First-principles data

formula  symmetry  method  remark  net spin moment [μ_B/atom]
V<sub>3</sub>Mn<sub>3</sub>Ni<sub>2</sub>O<sub>12</sub>  P1, triclinic  r²SCAN+rVV10  -  0.60
MnTl<sub>2</sub>Cl<sub>6</sub>  I-4, tetragonal  r²SCAN+U  -  0.00
Mg3Cr2N6  P1  r²SCAN  -  0.00
Ag<sub>5</sub>PS<sub>4</sub>Cl<sub>2</sub>  Amm2, orthorhombic  PBE  -  0.00
KCo4S4  I4/mmm  r²SCAN  the magnetic order is undecided  0.00
PbB2O3F2  P21  r²SCAN+rVV10  -  0.00
CuAgCl<sub>4</sub>  P-1, triclinic  r²SCAN+rVV10  -  0.00
CoCsCl<sub>4</sub>  C2/c, monoclinic  r²SCAN+U  the magnetic order is undecided  0.33
LiTlSe2  P-4m2  r²SCAN  -  0.00
SnZr<sub>2</sub>BaS<sub>6</sub>  Pmc2<sub>1</sub>, orthorhombic  r²SCAN  -  0.00
M-type TaLuO<sub>4</sub>  C2/c, monoclinic  PBE  -  0.00
MoLa<sub>2</sub>H<sub>6</sub>  Fm-3m, cubic  r²SCANh  -  0.00
SrRbCs<sub>2</sub>Br<sub>5</sub>  P2<sub>1</sub>/m, monoclinic  r²SCAN  -  0.00
ScPdZnSi2  I-4m2  r²SCAN  -  0.00
LiCuFe2S4  Pmn21  r²SCAN  -  0.00
YPbCl<sub>5</sub>  C2/c, monoclinic  r²SCAN+rVV10  -  0.00
Al<sub>2</sub>MnO<sub>4</sub> spinel  -  PBE  -  0.00
BeCuRb<sub>2</sub>Cl<sub>6</sub>  P2<sub>1</sub>/m, monoclinic  r²SCAN+rVV10  -  0.00
Hf<sub>3</sub>YbO<sub>7</sub>  Cmcm, orthorhombic  r²SCANh  -  0.00
Ni<sub>4</sub>LaB  P6/mmm, hexagonal  PBE  -  0.00
CsBiCdTe3  Cmcm  HSE06  -  0.00
Fe<sub>4</sub>Ac<sub>3</sub>LaO<sub>12</sub>  R-3c, rhombohedral  r²SCAN+U  -  0.00
V<sub>3</sub>AcSm<sub>2</sub>O<sub>12</sub>  I4<sub>1</sub>/amd, tetragonal  r²SCAN  4f moments left out  0.00
Zr<sub>2</sub>CuNa<sub>2</sub>S<sub>5</sub>  R3m, rhombohedral  r²SCAN+rVV10  -  0.00